{"compound": "Li2Mg2AsP", "space_group": "P-4m2", "system": "superlattice with 2/2 periodicity", "method": "r2SCAN", "lattice thermal conductivity at 300 K, averaged over x, y and z [W/(m·K)]": 7.251, "κ_lat ⊥ c at 300 K [W/(m·K)]": 8.088, "phonon thermal conductivity along the c-axis at 300 K [W/(m·K)]": 5.577, "mean κ_lat of the monoisotopic crystal at T = 300 K [W/(m·K)]": 7.389}
{"compound": "ScInAlN3", "space_group": "P3m1", "system": "-2.25% strain applied along the [1-100] axis", "method": "PET-MAD-S 1.6 (machine-learned potential)", "lattice thermal conductivity at 300 K, averaged over x, y and z [W/(m·K)]": 9.812, "κ_lat ⊥ c at 300 K [W/(m·K)]": 9.879, "phonon thermal conductivity along the c-axis at 300 K [W/(m·K)]": 9.680, "mean κ_lat of the monoisotopic crystal at T = 300 K [W/(m·K)]": 9.820}
{"compound": "ordered MgS0.25Se0.75", "space_group": "Pm-3m", "method": "PET-OMAD-S (machine-learned potential)", "lattice thermal conductivity at 300 K, averaged over x, y and z [W/(m·K)]": 8.820, "mean κ_lat of the monoisotopic crystal at T = 300 K [W/(m·K)]": 8.989}
{"compound": "wurtzite MgSe", "space_group": "P63mc", "method": "PET-OMat-S (machine-learned potential)", "lattice thermal conductivity at 300 K, averaged over x, y and z [W/(m·K)]": 18.55, "κ_lat ⊥ c at 300 K [W/(m·K)]": 18.02, "phonon thermal conductivity along the c-axis at 300 K [W/(m·K)]": 19.61, "mean κ_lat of the monoisotopic crystal at T = 300 K [W/(m·K)]": 19.96}
{"compound": "BeTe", "space_group": "P4_2/mnm", "system": "P = 1 GPa", "method": "PET-OMat-S (machine-learned potential)", "lattice thermal conductivity at 300 K, averaged over x, y and z [W/(m·K)]": 24.29, "κ_lat ⊥ c at 300 K [W/(m·K)]": 18.95, "phonon thermal conductivity along the c-axis at 300 K [W/(m·K)]": 34.98, "mean κ_lat of the monoisotopic crystal at T = 300 K [W/(m·K)]": 28.55}
{"compound": "B4SbAs3", "space_group": "P-43m", "method": "PET-MAD-S 1.6 (machine-learned potential)", "lattice thermal conductivity at 300 K, averaged over x, y and z [W/(m·K)]": 287.8, "mean κ_lat of the monoisotopic crystal at T = 300 K [W/(m·K)]": 331.4}
{"compound": "In2AlAs3", "space_group": "P3m1", "method": "PET-OMAD-S (machine-learned potential)", "lattice thermal conductivity at 300 K, averaged over x, y and z [W/(m·K)]": 13.70, "κ_lat ⊥ c at 300 K [W/(m·K)]": 15.42, "phonon thermal conductivity along the c-axis at 300 K [W/(m·K)]": 10.25, "mean κ_lat of the monoisotopic crystal at T = 300 K [W/(m·K)]": 13.71}
{"compound": "ordered Mg0.875Zn0.125O", "space_group": "Cmmm", "method": "PET-OMAD-S (machine-learned potential)", "lattice thermal conductivity at 300 K, averaged over x, y and z [W/(m·K)]": 17.23, "mean κ_lat of the monoisotopic crystal at T = 300 K [W/(m·K)]": 18.01}